Computed values

Calculations on a lanthanum atom occupying a hafnium lattice site in hafnium oxide in No. 29 (charge 0, spin 1/2, about C1 symmetry, nucleus: O with 3 Hf at 2.11 to 2.24 Å and 1 La at 2.43 Å, 4.66 Å from the atom with the most spin) with hybrid DFT (HSE06) (remark: a lower, rearranged state exists; the electron may be partly the host's own) yield a ¹⁷O A_iso of -3.77 MHz, a ¹⁷O anisotropic hfi parameter (A∥ − a)/2 of -2.97 MHz, an oxygen-17 quadrupole coupling constant (QCC) of -1.60 MHz, an EFG asymmetry (Vxx − Vyy)/Vzz of 0.87, a Voronoi spin population of the atom of 0.017 electrons and a l = 0 projected spin population in the atom's PAW sphere of 0.001 electrons.